[r2SCAN meta-GGA] MgPdSn2 (P21/m, No. 11), 119Sn Mössbauer parameters: tin isomer shift referenced to SnO2 or CaSnO3 = 2.17 mm/s, QS(Sn) = -0.60 mm/s, EFG tensor eigenvalue V_zz for Sn = 7.15 ×10²¹ V/m², (V_xx − V_yy)/V_zz at the Sn site = 0.25
[r2SCAN meta-GGA] ZrNiAuAl (P63mc): mean Bader atomic volume of zirconium = 13.8 Å3, mean Bader atomic volume of nickel = 17.6 Å3, mean Bader atomic volume of gold = 25.6 Å3, mean Bader atomic volume of aluminum = 8.7 Å3
[r2SCAN+rVV10] Al2BaSb4Sr2 (C2/m, No. 12) (remark: metallic, and in good metals electrons carry most of the heat): ratio of bulk to shear moduli (K/G) = 1.90, longitudinal wave speed c_L = 3.49 km/s, shear wave velocity = 1.94 km/s, mean acoustic wave velocity = 2.16 km/s, Θ_D = 201 K, theoretical minimum κ_L = 0.40 W/(m K)
[r2SCAN+rVV10] CsCu2Mn3Te6 (C2/m, No. 12): mean Bader atomic volume of cesium = 37.2 Å3, mean Bader atomic volume of copper = 14.7 Å3, mean Bader atomic volume of manganese = 12.9 Å3, mean Bader atomic volume of tellurium = 36.1 Å3
[r2SCAN meta-GGA] B6NbTi4 (Cmmm, No. 65): formation energy per atom = -0.92 eV/atom
[r2SCAN meta-GGA] AgAl5 (Pmmm, No. 47): mean Bader atomic volume of silver = 20.7 Å3, mean Bader atomic volume of aluminum = 15.3 Å3
[r2SCAN meta-GGA] LaMgRhSn2 (P4/nmm) (remark: metallic, and in good metals electrons carry most of the heat): ratio of bulk to shear moduli (K/G) = 2.30, longitudinal wave speed c_L = 4.20 km/s, shear wave velocity = 2.21 km/s, mean acoustic wave velocity = 2.47 km/s, Θ_D = 254 K, theoretical minimum κ_L = 0.57 W/(m K)
[r2SCAN+rVV10] LaP4PaSr2 (P2/m, No. 10): EFG tensor eigenvalue V_zz for La = 5.80 ×10²¹ V/m², (V_xx − V_yy)/V_zz at the La site = 0.57, absolute value of eQV_zz/h at the lanthanum nucleus = 28.9 MHz, highest NQR transition frequency for La = 5.98 MHz